Calculated properties

Crystal	Space group	System	Functional	Remark	Result
SnSi7	P-43m	Bi substituting for Si (next to 3 Si and 1 Sn), 1 in 28	r2SCAN	doubtful: it includes the strain energy of another functional's geometry	substitution energy E_sub 1.44 eV
ordered W0.5Mo0.5Te2	No. 31	sheet, 2-layer	rev-vdW-DF2	-	cleavage energy E_cl 0.37 J/m2